- amorphous SiO₂ slab bearing 4.1 OH per square nanometer of surface, band of the symmetric Si-O stretch of OH bonded to Si (one mode per cell) at the reacting site before the step O-H* + (O)2Hf(NEtMe)2* → (O)3Hf(NEtMe)* + HNEtMe (earlier: Hf(NEtMe)4 binds at O-H and loses NEtMe as HNEtMe, then the grafted group loses NEtMe as HNEtMe to another O-H), 1.5 nm² cell: DFT-PBEsol (remark: such values missed their lab check in r2SCAN+rVV10; one small patch, and a learned potential made the glass) harmonic vibrational frequency 878 cm^-1
- 3C-SiC, point defect Pdᵢ, in the lowest form on its migration path: hybrid DFT (HSE06) (remark: not checked against measurements) V_rel (q = +1, E_F = VBM) 18.4 Å³, ΔV_rel (q = +1, E_F = E_C) 17.9 Å³
- c-Si, Feᵢ–B(Si) pair, net spin 4 μB at charge +1 and 3 μB at charge 0: DFT (r2SCAN) (remark: one charge would lose its carrier to a band) configuration coordinate displacement ΔQ for the +1/0 transition 0.88 amu^½ Å, maximum displacement of any atom between the q = +1 and q = 0 geometries 0.08 angstrom
- CoSi₂ (cobalt silicide) [Fm-3m, no. 225], K diffusion via vacancies, on Si's site, paired with a vacancy of Si: DFT (r2SCAN) (remark: this method missed its lab check; an upper bound) activation energy of diffusion at a fixed vacancy concentration -0.48 eV
- NH₂/NH-terminated β-Si₃N₄(0001) (6.0 NH₂/nm², 6.0 NH/nm²), etch step (*N)2(*NH)Si(OH) + H2O(g) + NH3(g) → (*N)(*NH)Si(OH)2 + *NH + NH3(g) (H2O breaking the Si-N back bond (to *N), with NH3 as the proton's relay), 1.50 nm² cell: r2SCAN+rVV10 (remark: not checked against measurements; a better way to the gas may need less) desorption energy E_des of the volatile product 0.30 eV
- gas-phase dissociative ionization e⁻ + AlCl2(NMe2) → AlCl2 + NMe2⁺ (rearranged) + 2 e⁻: PBE0-D3(BJ)//ωB97X-D3(BJ) (remark: not checked against measurements) E_th (thermochemical, 0 K) 9.66 eV
- bare WC(0001), ending in W, ordered monolayer of the amine C18H39N (R-NH2 → RNH2*, R = octadecyl), 4.55 molecules per nm², 1 per cell: rev-vdW-DF2 (remark: this kind of calculation missed its lab check; such tilts were far too large) chain tilt with respect to the substrate normal 39 °
- Mo(CO)₆ on bare wurtzite-structured ZnO(10-10), coverage 0.75 per nm², intact: r2SCAN+rVV10 total Bader charge summed over the adsorbate atoms, net of nuclear charge -0.03 e, vacuum level shift ΔE_vac due to adsorption -0.16 eV
- Si₂H₆* → 2 SiH₃* over Si-terminated NiSi₂(111) bearing 1.7 PF₃ per nm², 1.15 nm² cell: rev-vdW-DF2 (remark: this method missed its lab check on clean surfaces' barriers; only an estimate, as no saddle converged) activation energy from the adsorbed reactant 0.75 eV, apparent activation energy relative to the gas-phase reactant 0.33 eV, ΔΔE_TS (covered − clean, each vs. gas phase) -0.14 eV
- substrate-free Hf₀.₅Zr₀.₅O₂ film 6 cation layers thick, cut parallel to the (001) plane of the antipolar Pbca crystal, indexed on a 10.0 × 5.2 × 5.1 Å cell, Hf and Zr in alternate planes, with 2 HF taken up on each face per 53 Å² cell: r2SCAN+rVV10 (remark: not checked against measurements) interlayer spacing between cation layers 1 and 2 (numbered from the surface, averaged over both faces) 2.466 angstrom, interlayer spacing between cation layers 2 and 3 (numbered from the surface, averaged over both faces) 2.528 angstrom, interlayer spacing between cation layers 3 and 4 (numbered from the surface, averaged over both faces) 2.522 angstrom
- OH adsorbed on the Mo(321) surface precovered with 1.2 × 10^14 C₆H₆/cm², 1.67 nm² cell: r2SCAN+rVV10//rev-vdW-DF2 (remark: the same calculation in rev-vdW-DF2 missed its lab check on clean surfaces) E_f (vs. H₂O(g), H₂(g)) -1.90 eV
- H/Ge(111) at a coverage of one H on every top-layer Ge atom, etch step (*Ge)GeF3 → *GeF + GeF2(g) (GeF2 leaving; once the site has reacted with 2 HF), 1.25 nm² cell: r2SCAN+rVV10 (remark: this method missed its lab check on desorption; may include the relief of strain in an etched pit) ΔE_rxn (to separated products) 1.07 eV
- CH₂C(CH)N adsorbed on Al/Cu-terminated η2-CuAl (001) (b < c < a axis convention): RPBE//rev-vdW-DF2 (remark: the same calculation in rev-vdW-DF2 missed its lab check; the surface itself rearranges) reaction energy to form it from the gases CH₄, NH₃ and H₂ 4.80 eV
- a-InGaZnO (In:Ga:Zn = 1:3:2), O atom (of a hydroxyl; neighbours Zn at 2.01 Å (which has 4 O), In at 2.21 Å (5 O), Zn at 2.23 Å (4 O); H at 0.971 Å; 0.97 Å from the defect) at interstitial H (charge +1; as a hydroxyl; nearest metals Zn at 2.4 Å, In at 2.5 Å, Zn at 2.6 Å, Ga at 2.8 Å and Zn at 3.5 Å): r2SCAN with half a core hole (remark: such values missed their lab check; a learned potential made the glass) O K-edge XANES onset shift (same atom, with defect minus without) 2.31 eV, O K-edge XANES centroid shift (same atom, with defect minus without) 1.30 eV
- diffusion of the interstitial F along the coincidence interface of Al-terminated θ-CuAl2(001) with O-terminated α-quartz SiO2(0001), matched at 3:5 surface cells, rotated by 15°, SiO2 strained by 3.5% and -0.4%: DFT (r2SCAN) (remark: this method missed its lab check; an idealized interface) migration barrier along [010] 1.83 eV, migration barrier along [-100] 1.83 eV, minimum migration barrier over directions, relative to the bulk value 1.57 eV, migration barrier in the easiest direction minus the bulk's, plus the segregation energy -0.27 eV
- a-Ga-Zn-O (cation ratio Ga:Zn = 2:1), Ga atom (bonded to 4 O at 1.83 to 1.87 Å) (the higher in coupling of 2 such), defect-free, quenched sample 5: LAK on r2SCAN geometries (remark: such values missed their lab check; a learned potential made the glass) ⁷¹Ga quadrupole coupling constant (C_Q) 14.3 MHz
- trigonal YOF, point defect Agᵢ: r2SCAN with HSE06 band edges (remark: a lower state may be missing; less sure for a partly filled d or f shell; the host's gap may be too narrow) (+/-) CTL above the VBM 5.40 eV, (+/-) CTL below the CBM 1.24 eV
- hexagonal BN, v(B)–C(B) pair, at the measured lattice, charge -1, Cs symmetry, local vibrational mode: the only one, mainly a stretch of N-C: DFT-PBEsol harmonic frequency 1645 cm^-1
- monoclinic HfO₂ [P2₁/c, no. 14], Fᵢ–Nb(Hf) pair, charge -2, spin 1, about C1 symmetry, nucleus: Hf with 7 O at 2.07 to 2.23 Å, 3.47 Å from the atom with the most spin: r2SCAN on HSE06 geometries atomic spin population (Voronoi partitioning) 0.007 electrons
- initially bare bixbyite Y2O3(111), after replacing 4.6 O per nm² by S, 1.94 nm² cell: HSE06//r2SCAN+rVV10 (remark: a rebuilt layer, which a real surface needn't reach) valence band edge of the top half of the slab, referenced to the vacuum level -7.09 eV, E_CBM − E_vac for the slab's top half -3.19 eV
- a-Al₂O₃/β-Ga₂O₃(-201), Al atom (bonded to 4 O at 1.80 to 1.88 Å; 1.9 Å from the defect's centre; 4.1 Å into the amorphous Al2O3 from the interface) at an O vacancy (charge +1; spin moment 1 μB; 4.4 Å into the amorphous Al2O3 from the interface) in a stack: PBEsol ΔSCF on HSE06 geometries (remark: atoms' shifts narrowly missed their lab check; one small model of the interface; the glass has partly ordered; the frozen core made Al's shifts 12% off in test molecules) Al 2p chemical shift due to initial-state effects, relative to the same atom in the defect-free system 0.92 eV, ΔE_B^final(Al 2p), screening term only, vs. the same atom without the defect -0.54 eV
- hydroxylated hexagonal La2O3(0001), with 10.0 OH per nm², C atom (in C5H7O2; bonded to H and 2 C) of reacted acetylacetone (enol) (split into C5H7O2 (on La) and H (on O)), coverage 0.83 per nm²: PBEsol ΔSCF on r2SCAN+rVV10 geometries (remark: its lab check passed, but had no case like this; one of several forms of this termination; the surface is metastable, as it has a lower form; other products may be lower; a little less sure, as it converged slowly) C 1s core-level binding energy (CLBE, from the surface's pre-adsorption vacuum level, aligned to one measured peak) 288.19 eV
- wurtzite AlN [P63mc], Ge on Al's site next to O on N's site, charge +1, spin 1/2, about Cs symmetry, nucleus: Al with 1 O at 1.83 Å and 3 N at 1.86 to 1.89 Å, 3.29 Å from the atom with the most spin, mean of 2 alike: r2SCAN on HSE06 geometries (remark: this charge is never the stable one; the isotropic part lacks core polarization) isotropic ²⁷Al HFCC -4.42 MHz, ²⁷Al anisotropic hyperfine constant b (A∥ = a + 2b) 0.63 MHz
- aqueous cleavage of the Si-P bond of SiH2(OH)-PH2 (a cluster model of phosphorus-doped silicon) by HF with H3O⁺, 3 further explicit waters, etchant at 1 mol/L, its parts already together, associative path: DLPNO-CCSD(T)/CBS//B3LYP-D4 plus ωB97M-V/SMD solvation (remark: this method missed its lab check; the change with temperature is unreliable) log10 of the reaction rate per bond in 1/s from the Eyring equation at 80 °C with the preassociated etchant complex at 1 M 2.5
- SiO₂ on (1-100) GaN, Ga atom (bonded to 1 O at 1.84 Å, 2 N at 2.00 to 2.03 Å and 1 Ga at 2.61 Å; 1.8 Å from the defect's centre; 0.8 Å into the GaN from the interface) at an N vacancy (charge -1; 0.6 Å into the GaN from the interface) in a stack: HSE06 ΔSCF (remark: atoms' shifts narrowly missed their lab check; one small model of the interface) ΔE_B(Ga 2p) with respect to the mean E_B inside the GaN without the defect -0.97 eV
- one As atom filling a single Al vacancy in the top atomic layer of the Al-terminated (100) facet of NiAl: RPBE on rescaled rev-vdW-DF2 geometries (remark: the same calculation in rev-vdW-DF2 missed its lab check on pure metals; metastable, as the impurity lies lower away from the site; reference state: run without spin, though it may be magnetic) segregation energy relative to the equivalent site 5.7 Å below the surface (negative if this site is favored) -1.84 eV
- amorphous Ga2O3, O atom (neighbours Ga at 1.87 Å (which has 4 O), Ga at 1.93 Å (4 O), Ga at 1.94 Å (5 O)), defect-free, quenched sample 6, 1 eV broadening, energy scale calibrated to ZnO's measured peak: LAK with a full core hole on r2SCAN geometries (remark: not checked against measurements; a learned potential made the glass) O K-edge absorption intensity at the top of peak 1 of 2 (as a cross section) 1.37 Mb, X-ray absorption cross-section σ at the 2nd of 2 O K-edge peaks 1.03 Mb
- charge-compensated Pr-doped tetragonal Hf₀.₅Zr₀.₅O₂ (P42/nmc) with Pr on 6.25% of cation sites and vacancies on 1.56% of O sites, stress-free, one quasi-random Hf15Zr15Pr2O63 cell: DFT (LDA) (remark: not checked against measurements; the tetragonal cell is distorted, and is tetragonal only on average) shortest axis of the pseudocubic unit cell 5.056 angstrom, intermediate pseudocubic lattice constant 5.060 angstrom, max(a_pc, b_pc, c_pc) 5.128 angstrom
- clean amorphous InGaZnO₄ after addition of HBr at 0.9 nm⁻², recoil ejection of Br from the surface, kick along the outward normal to the Br atom, which has 2 Br-Zn bonds to the surface and is outermost, 1.16 nm² cell at 0 K: r2SCAN molecular dynamics (remark: not checked against measurements; the fragment may still share charge with the slab where its flight was stopped; not converged with the k-mesh; a learned potential made the glass) threshold energy for recoil ejection 4.33 eV, threshold recoil energy normalized to the frozen-atom removal energy 1.00
- Ru(0001), with a quarter layer of O in hcp hollows (2×2), surface Ru atom (bonded to O and 9 Ru, and to S of the adsorbate; 1.1 Å below the adsorbate-free surface's top heavy atom; one of 2 alike) beside intact adsorbed SF4, coverage 0.99 per nm²: r2SCAN on r2SCAN+rVV10 geometries (remark: at best metastable, as a reacted form is lower; a bond of the surface opens) ground-state QTAIM charge of Ru 0.27 e, final-state partial charge on Ru from Bader analysis, including the charge of the core hole -0.06 e
- tetragonal BaTiO3 [P4mm], Sr on Ti's site: r2SCAN with HSE06 band edges (remark: the perfect host is probably unstable at 0 K; a further charge may be stable) upper limit of the stable charge-state range 0.00 e, lowest thermodynamically stable charge state -2 e
- Gd-doped antipolar orthorhombic Pbca Hf₀.₂₅Zr₀.₇₅O₂ with 6.25% Gd on the cation sites and 1.56% charge-compensating O vacancies on the O sites, stress-free, one quasi-random Zr23Hf7Gd2O63 cell: DFT (LDA) (remark: not checked against measurements) shortest axis of the pseudocubic unit cell 4.997 angstrom, intermediate pseudocubic lattice constant 5.055 angstrom, max(a_pc, b_pc, c_pc) 5.218 angstrom